{"compound": "reaction Hf(MeCp)(CH3)* → Hf(MeCp)* + CH3* on Si-terminated HfSi(210) (axes b < c < a)", "method": "rev-vdW-DF2", "d_TS(Hf-C), breaking bond [Å]": 3.91, "absolute value of the transition-state imaginary frequency, frozen slab [cm-1]": 127, "transition-state net Bader charge of the adsorbate [e]": -0.01, "ZPE difference between transition state and initial state [eV]": -0.03}